Simulation summary

r2SCAN gives a substitutional Cl impurity at the Te site (ClTe) (next to 1 Cd, 2 Hg and 1 Mg) in MgCd₂HgTe₄ [Pm] (1 in 16) (remark: doubtful) a substitution energy of -0.33 eV. PET-OMat-S (machine-learned potential) gives a substitutional In impurity at the Y site (InY) (17-fold site) in YSi₃ [I4/mmm] (1 in 8) a substitution energy of 2.99 eV. PBEsol predicts that Pb substituting for Bi in BaPd4Bi2 [P42/mnm] (1 in 8) has a substitution energy of 0.23 eV. r2SCAN+D3(BJ)-ATM predicts that Se substituting for I (next to 1 Li and 2 Sc) in LiScI4 [C2/m] (1 in 24) has a substitution energy of 1.74 eV. PET-MAD-S 1.6+D3(BJ) (machine-learned potential) gives a substitutional Sn impurity at the Ga site (SnGa) in ZnGaAsS [R3m] (1 in 13) a substitution energy of 1.27 eV. OFR2 gives a substitutional Pb impurity at the Nb site (PbNb) in NbB₂ [P3̄m1] (1 in 18) (remark: doubtful: it includes the strain energy of another functional's geometry) a substitution energy of 8.00 eV. r2SCAN predicts that a substitutional As impurity at the Bi site (AsBi) in Bi₂Pt₂O₇ [Fd3̄m] (1 in 8) has a substitution energy of 0.64 eV. PBEsol gives a substitutional Au impurity at the Zn site (AuZn) in stannite Cu₂ZnSiTe₄ (1 in 4) a substitution energy of 0.70 eV.